- Sr11In7 in Fm-3m: r²SCAN strontium 4d density of states at the Fermi energy per eV per strontium atom 0.27, indium 5s density of states at the Fermi energy per eV per indium atom 0.010, indium 5p density of states at the Fermi energy per eV per indium atom 0.42
- Ag4CuSn3Se8 in No. 12: r²SCAN silver 4d density of states at the Fermi energy per eV per silver atom 0.072, copper 3d density of states at the Fermi energy per eV per copper atom 0.39, tin 5s density of states at the Fermi energy per eV per tin atom 0.22, tin 5p density of states at the Fermi energy per eV per tin atom 0.061, selenium 4p density of states at the Fermi energy per eV per selenium atom 0.32